Simulation summary

Within rev-vdW-DF2, the reaction TaCl5* → TaCl4* + Cl* on Al-terminated Al3Ta(110) precovered with 17.9 Ta per nm² (1.4 nm² cell) (remark: this method missed its lab check on clean surfaces' barriers; further bonds break past the saddle) is found to have a transition-state energy referenced to the vapor-phase reactant of -6.73 eV and a TS energy shift, covered minus clean surface, gas-referenced of -4.72 eV. Within hybrid DFT (HSE06), a defect pair of tungsten at the hafnium position and lanthanum at the zirconium position in HfZrO4 (hafnium zirconium oxide) [Pc] (polar o-phase, (001) planes stacked Hf/Zr/Hf/Zr, q = 0, spin state S = 1/2, local symmetry ~C1) is found to have a net unpaired spin on all hafnium atoms combined of 0.01 electrons, a net unpaired spin on all lanthanum atoms combined of 0.00 electrons, a net unpaired spin on all oxygen atoms combined of 0.21 electrons, a net unpaired spin on all tungsten atoms combined of 0.76 electrons and a net unpaired spin on all zirconium atoms combined of 0.03 electrons. Within DFT (r2SCAN), an O atom (bonded to 3 Ga; 3.98 Å from the defect) at an O vacancy (charge +2; the missing O was bonded to 1 In and 2 Ga; nearest metals In at 1.8 Å, Ga at 2.2 Å, Ga at 2.5 Å, In at 3.2 Å and Ga at 3.5 Å) in non-crystalline In–Ga–Zn oxide with [In]:[Ga]:[Zn] = 1:4:1 (remark: such values missed their lab check; a learned potential made the glass; includes a lasting rearrangement of the glass) is found to have a ¹⁷O quadrupole coupling C_Q (eQV_zz/h) of 5.49 MHz and an asymmetry η_Q of the quadrupole coupling tensor of 0.05. Within HSE06 ΔSCF on r2SCAN+rVV10 geometries, a C atom (bonded to 3 H and Si; one of 5 alike) of intact adsorbed SiMe3(NHSiMe3) on fluorinated monoclinic HfO2(001) surface with 7.6 bridging F atoms per nm² (surface coverage 0.95 nm⁻²) (remark: not checked against measurements; one of several forms of this termination; the surface is metastable, as it has a lower form) is found to have a core-level C 1s binding-energy shift (relative to C bonded to 3 H and Si in gaseous SiMe3(NHSiMe3)) of 0.13 eV. A C atom (bonded to H and 2 C; one of 3 alike) of intact adsorbed MgCp2 on amorphous Al2O3 with 7.2 F atoms/nm² (surface coverage 0.90 nm⁻²) was studied in r2SCAN+rVV10 (remark: one small patch, and a learned potential made the glass; the surface is metastable, as it has a lower form; partly dissociated, with a bond stretched by over 18%; a bond of the surface opens), where its d_C-H equals 1.08 Å, its C-C bond length (min) equals 1.38 Å, its largest bond length d(C–C) equals 1.45 Å and its height h above the top non-H atom of the adsorbate-free slab equals 0.9 Å. the reaction N2O* → NO* + N* on Ir(111) precovered with 9.7 O per nm² (1.03 nm² cell) was studied in rev-vdW-DF2 (remark: not checked against measurements; the layer rearranges into a higher form than its reference, and a lower one may exist; the search may have missed a lower arrangement of the layer), where its reaction energy for separately adsorbed reactants and products equals 0.63 eV. Within DFT (r2SCAN), B on Ga's site next to Cu on Ga's site in zinc-blende GaAs [F-43m] (charge -2, atom: B with 4 As at 2.14 to 2.18 Å, part of the defect) is found to have a B Bader charge q (ground state) of 0.23 e. I on Se's site in MgZn7Se8 [F-43m] (an ordered alloy, on the 16e site with 4 Zn neighbours at a mean 2.47 Å, with the pure elements as reservoirs) was studied in r2SCAN with HSE06 band edges (remark: not converged with the cell's size; not checked against measurements), where its ΔH_f (E_F = E_VBM + E_g/2) equals 0.76 eV and its stable charge state q at midgap E_F equals 1 e. Ruthenium at the silicon position in 4H-SiC (4H polytype, Si(h) site, q = +1, 1 unpaired electron, no phonon-carrier scattering, defect concentration 1×10²⁰ cm⁻³, directionally averaged) was studied in HSE06 (partly with r2SCAN force constants) + T-matrix and Boltzmann transport (remark: the same calculation in r2SCAN missed its lab check on dopants that give free carriers; the defect's scattering is probably a little low; leaves out scattering by the defect's spin or reorientation; rough, as its electronic state depends on the k-points; the force constants are rough), where its lattice contribution to the thermal conductivity at 200 K equals 269 W/m-K, its lattice contribution to the thermal conductivity at 400 K equals 132 W/m-K and its lattice contribution to the thermal conductivity at 600 K equals 92.0 W/m-K. Within r2SCAN on HSE06 geometries, a defect pair of manganese at the gallium position and magnesium at the gallium position in hexagonal GaN (charge +1, spin 1, about Cs symmetry, nucleus: Ga with 4 N at 1.93 to 2.05 Å, 3.19 Å from the atom with the most spin) (remark: the isotropic part lacks core polarization; in a test radical the isotropic part was over 25% off the all-electron value) is found to have an isotropic hf interaction constant a of ⁶⁹Ga of 27.2 MHz and an axial hyperfine coupling constant b of ⁶⁹Ga (with A∥ = a + 2b) of 1.80 MHz. The reaction GeH3SiH3(g) + H* → SiH3* + GeH4(g) (exchange with a surface group; the molecule's Si atom gives one of its own H atoms to the leaving group, and takes the surface's) at a surface Si atom on H-covered Si(111) (1.15 nm² cell) was studied in rev-vdW-DF2//r2SCAN+rVV10 (remark: not checked against measurements), where its E(pre-reaction complex) − E(surface) − E(gas-phase reactant) equals -0.24 eV, its overall reaction energy ΔE (isolated reactants → isolated products) equals -0.22 eV, its energy change on going from infinitely separated reactants to surface-bound products, before any desorb equals -0.39 eV and its desorption energy of the gaseous byproduct equals 0.17 eV. An O atom (neighbours Zn at 2.02 Å (which has 4 O), Ga at 2.07 Å (5 O), Zn at 2.10 Å (4 O), In at 2.21 Å (5 O); 3.83 Å from the defect) at an O vacancy (charge +2; the missing O was bonded to 4 Zn; nearest metals Zn at 2.0 Å, Zn at 2.1 Å, Zn at 2.1 Å, Zn at 2.3 Å and Ga at 3.3 Å) in amorphous In-Ga-Zn oxide (In:Ga:Zn = 5:1:6) (1 eV broadening, energy scale calibrated to ZnO's measured peak) was studied in r2SCAN with half a core hole (remark: not checked against measurements; a learned potential made the glass), where its peak absorption cross section at the oxygen K edge (1st peak out of 4) equals 0.69 Mb, its cross section at the 2nd of 4 maxima in the O K-edge NEXAFS equals 0.86 Mb, its O K-edge XANES intensity at the top of peak 3 of 4 (as a cross section) equals 0.90 Mb and its σ_peak (O K-edge, peak 4 of 4) equals 0.98 Mb. Mo on In's site next to interstitial F in bixbyite In2O3 [Ia-3] (charge +1, spin 1/2, on the In site with 6 O at a mean 2.19 Å, about C1 symmetry, nucleus: F with 1 Mo at 2.07 Å, 2 In at 2.21 to 2.37 Å and 2 O at 2.30 to 2.36 Å, part of the defect, 2.07 Å from the atom with the most spin) was studied in hybrid DFT (HSE06) (remark: in a test radical the isotropic part was over 25% off the all-electron value), where its ¹⁹F isotropic hyperfine interaction A_iso equals 7.87 MHz and its anisotropic ¹⁹F hyperfine constant b (A∥ = a + 2b) equals 21.6 MHz. the reaction SiBrI3* → SiI3* + Br* on Si-terminated ZrSi2(021) (axes c < a < b) was studied in rev-vdW-DF2 (remark: not checked against measurements; an adsorbed state has a lower form, perhaps behind a barrier), where its reaction energy for separately adsorbed reactants and products equals -1.67 eV. The band of the bend of NH bonded to two Si (the 3rd highest in wavenumber of 4 such; one mode per cell) at the reacting site after the step N-H* + SiCl4 → N-SiCl3* + HCl on NH2/NH-terminated β-Si3N4(0001) (6.0 NH2 nm⁻², 6.0 NH nm⁻²) (lateral cell size 1.5 nm²) was studied in rev-vdW-DF2 (remark: such values missed their lab check in r2SCAN+rVV10; the product may have lower forms), where its harmonic normal-mode frequency equals 1150 cm-1. The reaction Ge-Ge + H2S → Ge-SH + H-Ge of one molecule with one Ge-Ge bond in amorphous GeSe (at one 2.6 Å bond picked for a low transition state, with the attacked Ge bonded to 2 Se and 1 Ge, and the leaving Ge to 2 Se and 2 Ge at angles of 103°, 110° and 127° to the bond) was studied in PBE0-D3(BJ) on r2SCAN+rVV10 geometries (remark: barely checked against measurements; a learned potential made the glass; other bonds change too; probably about 0.2 eV too low, to judge by coupled cluster on molecules), where its activation barrier ΔE‡ referenced to the molecule's most stable precursor state at the bond equals 0.50 eV.